DFT results

Within r2SCAN meta-GGA, In₃AlMg₂Y₆ (I4mm) is found to have a calculated density of 5.032 g/cm3, a mean nearest-neighbour (NN) spacing of 3.218 angstrom, an a of 5.311 angstrom, a c-axis lattice parameter of 22.31 angstrom and an average Mg-site bond length (8 nearest neighbors) of 3.257 angstrom. Al₃Au₂Ba (P6/mmm) was studied in r2SCAN meta-GGA, where its calculated density equals 7.995 g/cm3, its mean nearest-neighbour (NN) spacing equals 2.835 angstrom, its a equals 5.863 angstrom, its c-axis lattice parameter equals 4.271 angstrom and its average Au-site bond length (6 nearest neighbors) equals 2.725 angstrom. dinickel boride (Ni₂B) (P6₃/mmc) was studied in r2SCAN meta-GGA, where its calculated density equals 7.813 g/cm3, its mean nearest-neighbour (NN) spacing equals 1.999 angstrom, its a equals 2.574 angstrom, its c-axis lattice parameter equals 9.496 angstrom and its average Ni-site bond length (3 nearest neighbors) equals 1.999 angstrom. In the lab, Ni2B (CuAl2 type, I4/mcm) shows a density of 7.9 g/cm³. Within DFT (PBEsol), Ag₂AuTi (I4/mmm) is found to have a calculated density of 11.66 g/cm3, a mean nearest-neighbour (NN) spacing of 2.846 angstrom, an a of 4.052 angstrom, a c-axis lattice parameter of 7.992 angstrom and an average Ti-site bond length (12 nearest neighbors) of 2.852 angstrom. VNbS₃Te (P3m1) was studied in rVV10, where its calculated density equals 4.858 g/cm3, its mean nearest-neighbour (NN) spacing equals 2.500 angstrom, its a equals 3.404 angstrom, its c-axis lattice parameter equals 12.53 angstrom and its average Nb-site bond length (6 nearest neighbors) equals 2.511 angstrom. Within r2SCAN meta-GGA, Sn₂TiSr₂BaO₉ (P3m1) is found to have a calculated density of 6.249 g/cm3, a mean nearest-neighbour (NN) spacing of 2.158 angstrom, an a of 5.710 angstrom, a c-axis lattice parameter of 6.982 angstrom, a Ba–neighbour distance averaged over the 12 closest atoms of 2.869 angstrom and a Sr–neighbour distance averaged over the 12 closest atoms of 2.846 angstrom. Within r2SCAN meta-GGA, Sr3CaRu4P4 (I4mm) is found to have a calculated density of 4.837 g/cm3, a mean nearest-neighbour (NN) spacing of 2.612 angstrom, an a of 5.674 angstrom, a c-axis lattice parameter of 17.73 angstrom, a Sr–neighbour distance averaged over the 8 closest atoms of 3.280 angstrom and a Ca–neighbour distance averaged over the 8 closest atoms of 3.138 angstrom. Within r2SCAN meta-GGA, Ba₂K₂AsP (P4̄m2) is found to have a calculated density of 3.309 g/cm3, a mean nearest-neighbour (NN) spacing of 3.329 angstrom, a P–neighbour distance averaged over the 8 closest atoms of 3.328 angstrom and an As–neighbour distance averaged over the 8 closest atoms of 3.359 angstrom. Within r²SCAN+D3(BJ), stannic selenide (SnSe₂) (P6₃/mmc) is found to have a calculated density of 6.151 g/cm3, a mean nearest-neighbour (NN) spacing of 2.779 angstrom, an a of 3.796 angstrom, a c-axis lattice parameter of 11.97 angstrom and a shortest interatomic distance involving Sn of 2.779 angstrom. In the lab, SnSe2 (trigonal, P-3m1) shows a density of 6.01 g/cm³. Within r2SCAN meta-GGA, RbInAsH (P3m1) is found to have a calculated density of 4.360 g/cm3, a mean nearest-neighbour (NN) spacing of 2.277 angstrom, an a of 4.348 angstrom, a c-axis lattice parameter of 6.424 angstrom and a mean first-shell distance at the In site of 1.825 angstrom. Within DFT (PBEsol), RbCsS (P6₃/mmc) is found to have a calculated density of 4.083 g/cm3, a mean nearest-neighbour (NN) spacing of 3.381 angstrom, an a of 5.554 angstrom, a c-axis lattice parameter of 7.625 angstrom and an average Rb-site bond length (3 nearest neighbors) of 3.207 angstrom. Al₂Ni₃ZnTi₂ (P4̄m2) was studied in r2SCAN meta-GGA, where its calculated density equals 6.261 g/cm3, its mean nearest-neighbour (NN) spacing equals 2.546 angstrom, its a equals 4.184 angstrom, its c-axis lattice parameter equals 5.926 angstrom and its average Zn-site bond length (8 nearest neighbors) equals 2.593 angstrom. niobium(II) sulfide (NbS) (P6₃/mmc) (started as wurtzite) was studied in DFT (PBEsol), where its calculated density equals 5.645 g/cm3, its mean nearest-neighbour (NN) spacing equals 2.388 angstrom, its a equals 4.136 angstrom, its c-axis lattice parameter equals 4.962 angstrom and its shortest interatomic distance involving Nb equals 2.388 angstrom. Experimentally, it has a = 3.32, c = 6.46 Å (NiAs type, with excess S, X-ray powder diffraction). Within r2SCAN meta-GGA, RhLiTe₂ (P3̄m1) is found to have a calculated density of 6.921 g/cm3, a mean nearest-neighbour (NN) spacing of 2.753 angstrom, an a of 4.085 angstrom, a c-axis lattice parameter of 6.062 angstrom and an average Li-site bond length (14 nearest neighbors) of 3.435 angstrom. Within HSE06+D3, GaAlIn₂SSe₃ (Cm) is found to have a calculated density of 4.637 g/cm3, a mean nearest-neighbour (NN) spacing of 2.445 angstrom, an a of 16.97 angstrom, a b-axis length of 3.811 angstrom, a c-axis lattice parameter of 6.652 angstrom and an angle β between the conventional lattice vectors a and c of 97.63 deg. MoCaPb₂O₆ (C2/m) was studied in HSE06 hybrid DFT, where its calculated density equals 7.568 g/cm3, its mean nearest-neighbour (NN) spacing equals 2.060 angstrom, its a equals 9.830 angstrom, its b-axis length equals 5.769 angstrom, its c-axis lattice parameter equals 6.029 angstrom and its angle β between the conventional lattice vectors a and c equals 123.9 deg. ZnAuZrHf (P4mm) was studied in r2SCAN meta-GGA, where its calculated density equals 11.68 g/cm3, its mean nearest-neighbour (NN) spacing equals 2.856 angstrom, its a equals 3.360 angstrom, its c-axis lattice parameter equals 6.701 angstrom and its average Au-site bond length (14 nearest neighbors) equals 3.121 angstrom. Within r2SCAN meta-GGA, Sn₂NaCsSb₂ (P3̄m1) is found to have a calculated density of 4.905 g/cm3, a mean nearest-neighbour (NN) spacing of 3.215 angstrom, an a of 5.467 angstrom, a c-axis lattice parameter of 8.330 angstrom and an average Sn-site bond length (7 nearest neighbors) of 3.248 angstrom. Within r2SCAN meta-GGA, Cs₂SCl₄Br₂ (I4/mmm) is found to have a calculated density of 3.467 g/cm3, a mean nearest-neighbour (NN) spacing of 2.679 angstrom, an a of 7.524 angstrom, a c-axis lattice parameter of 10.14 angstrom and an average S-site bond length (6 nearest neighbors) of 2.399 angstrom. CdAu₂La (Fm3̄m) was studied in DFT (PBEsol), where its calculated density equals 12.01 g/cm3, its mean nearest-neighbour (NN) spacing equals 3.072 angstrom, its a equals 7.094 angstrom and its average La-site bond length (8 nearest neighbors) equals 3.072 angstrom. Within r2SCAN meta-GGA, HgCdO₂ (I4̄2d) is found to have a calculated density of 8.418 g/cm3, a mean nearest-neighbour (NN) spacing of 2.209 angstrom, an a of 5.142 angstrom, a c-axis lattice parameter of 10.29 angstrom and an average Hg-site bond length (4 nearest neighbors) of 2.265 angstrom. InZnCa (C2/m) was studied in r2SCAN meta-GGA, where its calculated density equals 5.145 g/cm3, its mean nearest-neighbour (NN) spacing equals 2.839 angstrom, its a equals 10.98 angstrom, its b-axis length equals 4.640 angstrom, its c-axis lattice parameter equals 7.451 angstrom and its angle β between the conventional lattice vectors a and c equals 131.5 deg. SrLaSi2 (Cmcm) was studied in r2SCAN meta-GGA, where its calculated density equals 4.340 g/cm3, its mean nearest-neighbour (NN) spacing equals 2.831 angstrom, its a equals 4.629 angstrom, its b-axis length equals 13.98 angstrom, its c-axis lattice parameter equals 6.685 angstrom and its average Sr-site bond length (6 nearest neighbors) equals 3.315 angstrom. face-centered cubic palladium (+3.6% uniaxial strain along [110]) was studied in r2SCAN meta-GGA, where its calculated density equals 11.77 g/cm3, its mean nearest-neighbour (NN) spacing equals 2.747 angstrom, its minimum first-shell coordination distance d_min of Pd equals 2.747 angstrom, its longest Pd–X distance (X = first-shell neighbor) equals 2.863 angstrom and its average lateral strain equals -1.426 %. When unstrained Pd (cubic, Fm-3m) is measured, the density is 12.02 g/cm³ (293 K). Within r2SCAN meta-GGA, magnesium metaniobate (MgNb₂O₆) (C2/m) is found to have a calculated density of 4.556 g/cm3, a mean nearest-neighbour (NN) spacing of 1.872 angstrom, an a of 9.841 angstrom, a b-axis length of 3.745 angstrom, a c-axis lattice parameter of 6.686 angstrom and an angle β between the conventional lattice vectors a and c of 115.1 deg. Experimentally, MgNb2O6 (columbite, Pbcn) has a density of 5.04 g/cm³. bixbyite-type aluminium oxide was studied in HSE06 hybrid DFT, where its calculated density equals 3.876 g/cm3, its mean nearest-neighbour (NN) spacing equals 1.857 angstrom, its a equals 8.874 angstrom and its average Al-site bond length (6 nearest neighbors) equals 1.913 angstrom. As measured, Al2O3 (phase not stated) has a density of 3.97 g/cm³ (298 K, fibers). Within r2SCAN meta-GGA, HfSiC₂ (Cm) is found to have a calculated density of 7.423 g/cm3, a mean nearest-neighbour (NN) spacing of 1.962 angstrom, an a of 10.92 angstrom, a b-axis length of 3.275 angstrom, a c-axis lattice parameter of 5.861 angstrom and an angle β between the conventional lattice vectors a and c of 100.1 deg. ZnBeSi₂As₄ (I4̄2m) was studied in r2SCAN meta-GGA, where its calculated density equals 4.448 g/cm3, its mean nearest-neighbour (NN) spacing equals 2.298 angstrom, its a equals 5.422 angstrom, its c-axis lattice parameter equals 10.93 angstrom and its average Si-site bond length (4 nearest neighbors) equals 2.384 angstrom. Au₂Ge₂BiSb (Pm) was studied in r2SCAN meta-GGA, where its calculated density equals 10.59 g/cm3, its mean nearest-neighbour (NN) spacing equals 2.693 angstrom, its Bi–neighbour distance averaged over the 6 closest atoms equals 2.985 angstrom and its Sb–neighbour distance averaged over the 6 closest atoms equals 2.923 angstrom. Within r2SCAN meta-GGA, CdIrNiPb (F-43m) is found to have a calculated density of 14.02 g/cm3, a mean nearest-neighbour (NN) spacing of 2.800 angstrom, an a of 6.466 angstrom and an average Ir-site bond length (8 nearest neighbors) of 2.800 angstrom. Within r2SCAN meta-GGA, vacancy-ordered double perovskite cesium hexabromoplatinate(IV) is found to have a calculated density of 4.962 g/cm3, a mean nearest-neighbour (NN) spacing of 2.790 angstrom, an a of 10.80 angstrom and an average Pt-site bond length (6 nearest neighbors) of 2.495 angstrom. In experiments on it, a = 10.67 Å (K2PtCl6 type). SrMg2InAl (I4mm) was studied in r2SCAN meta-GGA, where its calculated density equals 3.436 g/cm3, its mean nearest-neighbour (NN) spacing equals 2.939 angstrom, its a equals 4.641 angstrom, its c-axis lattice parameter equals 12.47 angstrom and its average Al-site bond length (5 nearest neighbors) equals 2.840 angstrom.